With LDA, we obtain for a (110) film of YScAgCu (about 10 Å thick) a work function Φ of 3.55 eV.